DFT results

hexagonal MoTe2; DFT-LDA; theoretical electronic band gap: 0.6 eV; vs observed: band gap 1.0 eV (2H)